{"compound": "Cu₂ZnTiSe₄", "space_group": "P4̄2m, no. 111", "method": "r2SCAN", "formation energy from the elements [eV atom⁻¹]": -0.7}
{"compound": "Zr₂Sn", "space_group": "P6₃/mmc, no. 194", "method": "PBEsol", "formation energy from the elements [eV atom⁻¹]": -0.5}
{"compound": "CaAs₂O₆", "space_group": "Pnma, no. 62", "method": "r2SCAN", "formation energy from the elements [eV atom⁻¹]": -1.8}
{"compound": "La₃Al₂I₄", "space_group": "P2₁/m, no. 11", "method": "r2SCAN", "formation energy from the elements [eV atom⁻¹]": -1.3}
{"compound": "Li₂CuTiO₄", "space_group": "C2/m, no. 12", "method": "r2SCAN+U", "formation energy from the elements [eV atom⁻¹]": -2.3}
{"compound": "InSi₂P", "space_group": "Pca2₁, no. 29", "method": "r2SCAN+rVV10", "formation energy from the elements [eV atom⁻¹]": -0.1}
{"compound": "TlBaLaSc₂Se₂S₄", "space_group": "P1̄, no. 2", "method": "r2SCAN", "formation energy from the elements [eV atom⁻¹]": -2.0}
{"compound": "In₄Te₂Se", "space_group": "Pnnm, no. 58", "method": "r2SCAN+rVV10", "formation energy from the elements [eV atom⁻¹]": -0.4}
{"compound": "CsFe₄Te₄", "space_group": "Pmmm, no. 47", "method": "r2SCAN", "formation energy from the elements [eV atom⁻¹]": -0.4}
{"compound": "SnGe2O6", "space_group": "C2/c", "method": "r2SCAN", "formation energy from the elements [eV atom⁻¹]": -1.8}
{"compound": "CaSnN₂", "space_group": "Pca2₁, no. 29", "method": "r2SCAN+rVV10", "formation energy from the elements [eV atom⁻¹]": -0.6}
{"compound": "Sc₇B₁₀S₂", "space_group": "P6̄m2, no. 187", "method": "r2SCAN", "formation energy from the elements [eV atom⁻¹]": -1.1}
{"compound": "MgAl2O4", "space_group": "Imma", "method": "r2SCAN", "formation energy from the elements [eV atom⁻¹]": -3.2, "measured": "MgAl2O4 (spinel, Fd-3m): formation enthalpy = -2288 kJ/mol (298 K)"}
{"compound": "BaLaThCu2AuBi4", "space_group": "Cc", "method": "r2SCAN+rVV10", "formation energy from the elements [eV atom⁻¹]": -0.7}
{"compound": "Sc₃H₂S₂", "space_group": "R3̄m, no. 166", "method": "r2SCAN", "formation energy from the elements [eV atom⁻¹]": -1.5}
{"compound": "V₃W₆Mo₂", "space_group": "C2/m, no. 12", "method": "r2SCAN", "formation energy from the elements [eV atom⁻¹]": -0.1}
{"compound": "TaC", "space_group": "P6₃/mmc, no. 194", "method": "r2SCAN", "formation energy from the elements [eV atom⁻¹]": -0.6, "measured": "TaC (Fm-3m): formation enthalpy = -144 kJ/mol"}
{"compound": "Zn5Ga16O2N18", "space_group": "Cm", "method": "r2SCAN", "formation energy from the elements [eV atom⁻¹]": -0.6}
{"compound": "HgCd(CO₃)₂", "space_group": "R3̄, no. 148", "method": "HSE06", "formation energy from the elements [eV atom⁻¹]": -1.2}
{"compound": "chalcopyrite LiInS₂", "method": "r2SCAN", "formation energy from the elements [eV atom⁻¹]": -1.1}
{"compound": "Mn₂Ge", "space_group": "P4/nmm, no. 129", "method": "r2SCAN", "formation energy from the elements [eV atom⁻¹]": -0.2}
{"compound": "Li₅BaYCdBiSb₃", "space_group": "P3m1, no. 156", "method": "r2SCAN", "formation energy from the elements [eV atom⁻¹]": -0.9}
{"compound": "Li3MgHf12N16", "space_group": "C2/m", "method": "r2SCAN", "formation energy from the elements [eV atom⁻¹]": -1.8}
{"compound": "SrAgAl₄Si₂", "space_group": "R3̄m, no. 166", "method": "r2SCAN", "formation energy from the elements [eV atom⁻¹]": -0.2}